{"compound": "m-HfO2(-111) surface, modified from bare by replacing O with 2 F (3.1 nm⁻²)", "system": "recoil ejection of Hf from the surface, kick along the outward normal to Hf, 4 Hf-O and 3 Hf-F bonds to the surface, 1.78 Å below the highest atom, 1.31 nm² cell at 0 K", "method": "r2SCAN meta-GGA", "remark": "on a coarse k-mesh that may miss the band edges", "computed energy gap of the slab prior to the recoil event [eV]": 4.55}